Calculated properties

Formula; Space group; System; Functional; Remark; Result
MnZnGa4O8; F-43m; -; HSE06 hybrid DFT; doubtful; hole eff. mass (directional harmonic avg.) 2.935 mₑ
Hf6PdIn2; P-62m; neutral Hf vacancy (13-fold site), 27-atom cell, from the pure elements; DFT (PBEsol); -; energy of formation 2.23 eV
IrPtSn4Sr2; #38; -; BEEF-vdW; -; DOS near EF (about ±0.4 eV) 0.429 states/eV per atom
FeIr4ZnGa2; P4/mmm; neutral Zn vacancy, 32-atom cell, from the pure elements; r2SCAN+rVV10; doubtful: it includes the strain energy of another functional's geometry; energy of formation 1.96 eV
AgPd6Zn2; #69; (001) face, 12.0 Å thick layer; PET-OMAD-S (machine-learned potential); -; surface formation energy 1.68 J/m²
IrPTe; Pmn21; -; PET-MAD-S 1.6+D3(BJ) (machine-learned potential); -; volume per atom 19.0 Å³ per atom
O6PtSr3Zn; #167; Cu_Zn defect, 1-in-4 replacement; HSE06 hybrid DFT; -; "calculated occupied-unoccupied gap 3.184 eV; net spin magnetization integrated over the cell 1 Bohr magnetons; highest spin magnetic moment among all atomic sites 0.714 Bohr magnetons"
Cl6MnTlV; #149; Cu_i^{×} defect, 27-atom simulation cell; DFT (PBEsol); -; "DOS near EF (about ±0.4 eV) 0.417 states/eV per atom; spin polarisation of the electronic states near the Fermi level 99.81 %; net spin magnetization integrated over the cell 22 Bohr magnetons; highest spin magnetic moment among all atomic sites 4.381 Bohr magnetons"
TiCo2Al3; P4/mmm; (110) surface, 6.0 Å film; r2SCAN meta-GGA; -; "⟨dNN⟩ 2.467 Å; distance between the top and bottom atomic planes of the slab 4.166 Å; shortest interatomic distance 2.380 Å"
Ge2LaNiZn; #119; (100) face, 8.3 Å thick layer; DFT-LDA; -; electron work function 4.07 eV
SSe2TeZn4; #6; -; r2SCAN meta-GGA; -; energy relative to the composition-weighted average of Zn2SeTe and Zn2SeS in their R3m forms 18.11 meV atom⁻¹
AsBr6CdTl; #149; (11-20) face, 10.4 Å thick layer; SevenNet-l3i5 (machine-learned potential); -; surface formation energy 0.05 J/m²
CoRu5; #164; -; r2SCAN-L; -; "DOS near EF (about ±0.4 eV) 0.920 states/eV per atom; spin polarisation of the electronic states near the Fermi level -6.06 %; highest spin magnetic moment among all atomic sites 1.295 Bohr magnetons"
Mg2Pb3S3Se2; R-3m; -; r2SCAN meta-GGA; -; volume per atom 24.1 Å³ per atom
HfO; P-62m; -; PET-OMat-S (machine-learned potential); -; volume per atom 12.5 Å³ per atom
Ag2GaInSe2Te2; #5; Br_Se defect, 1-in-8 replacement; HSE06 hybrid DFT; -; "calculated widest gap in the density of states around EF 0.936 eV; calculated occupied-unoccupied gap 0.000 eV"